{"formula": "Cu2HgGeSe3Te", "sg": "Ama2", "xc": "PET-MAD-S 1.6 (machine-learned potential)", "aggregate shear-wave velocity V_S [km/s]": 1.821, "θ_D from the mean sound velocity [K]": 208.9}